DFT results

With DD-PBE0 on HSE06 geometries, we obtain for substitutional Co in carbon (C) (Fd3̄m) (charge -2, spin 3/2, about Td symmetry, nucleus: C with 4 C at 1.54 Å, 3.56 Å from the atom with the most spin, mean of 6 alike) a ¹³C Fermi contact term a of -0.34 MHz, a ¹³C anisotropic hyperfine parameter b (A∥ = a + 2b) of 0.37 MHz and a net unpaired spin inside the atomic Voronoi polyhedron of 0.000 electrons. With HSE06 hybrid DFT, we obtain for a N atom occupying a C lattice site adjacent to a Si-site vacancy in beta-carborundum (3C polytype, charge -1, spin 1, about C3v symmetry, nucleus: C with 3 Si at 1.82 to 1.83 Å, with the most spin, mean of 3 alike) a ¹³C Fermi contact term a of 67.7 MHz, a ¹³C anisotropic hyperfine parameter b (A∥ = a + 2b) of 23.3 MHz, a net unpaired spin inside the atomic Voronoi polyhedron of 0.536 electrons, a net s-electron spin within the atom's projector augmented-wave sphere of 0.028 electrons and a Np↑ − Np↓ in the atom's PAW sphere of 0.269 electrons.